formula & symmetry & functional & result \\
\hline
monoclinic AlLa$_2$Pt$_2$ & C2/c & r2SCAN & Al 3p orbital occupancy per atom 2.1; centroid of the occupied Al 3p PDOS (E$_F$ = 0) -2.59 eV \\
tetragonal Au$_3$Ga$_4$La$_2$Pd & P$\bar{4}$m2 & r2SCAN & Au–Ga nearest-neighbor distance 2.54 Å; Pd–Ga nearest-neighbor distance 2.56 Å; La–Au nearest-neighbor distance 3.37 Å \\
orthorhombic La$_2$MnS$_5$Y & Cmc2$_1$ & r2SCAN & Mn–S nearest-neighbor distance 2.33 Å; Y–S nearest-neighbor distance 2.70 Å; La–S nearest-neighbor distance 2.95 Å \\
Bi2NiGaO6 & R3 & HSE06 & calculated bandgap energy 1.03 eV \\
tetragonal Eu$_2$O$_2$Te & I4/mmm & r2SCAN & Eu–O nearest-neighbor distance 2.29 Å; Eu–Te nearest-neighbor distance 3.58 Å \\
BaMg3Ir & Pm-3m & r2SCAN & Ba 5p orbital occupancy per atom 6.0; centroid of the occupied Ba 5p PDOS (E$_F$ = 0) -14.38 eV; Ir 5d orbital occupancy per atom 8.9; centroid of the occupied Ir 5d PDOS (E$_F$ = 0) -2.15 eV \\
K3Bi2TiTe6 & C2/m & r²SCAN+rVV10 & mean atomic volume 34.4 Å³/atom \\
orthorhombic CsPS$_2$Se & Immm & r²SCAN+rVV10 shifted to the HSE06 gap & long-wavelength refractive index 2.13; high-frequency dielectric constant ε$_∞$ 4.54; refractive index at a wavelength of 589 nm 2.26; zero-frequency electronic birefringence Δn(0) 0.172; 589 nm birefringence 0.201; E$_{onset}$ (direct absorption, α = 1/μm) 2.62 eV \\
monoclinic Cr$_3$Mn$_3$O$_8$ & C2/m & r²SCAN+U & DOS effective mass m$_d$* of the conduction band 2.2 mₑ; effective conduction band density of states (300 K) 8.3e+19 per cm³; gap to the next-higher conduction band in the same spin channel 1.42 eV; effective mass of a hole (m*$_h$) 9.2 mₑ; hole DOS effective mass 7.7 mₑ; effective density of states at the valence band edge at room temperature 5.4e+20 per cm³ \\
monoclinic AlKO$_8$Pt$_3$ & Cm & r2SCAN & mean atomic volume 11.7 Å³/atom \\
tetragonal Cl$_7$Cs$_3$Ru & P4/mbm & r²SCAN+rVV10 & Ru–Cl nearest-neighbor distance 2.33 Å; Cs–Cl nearest-neighbor distance 3.42 Å \\
VNi6Pt & P-6m2 & r2SCAN & interband contribution to ε$_2$ at 3 eV 16; interband contribution to ε$_2$ at 5 eV 6.4 \\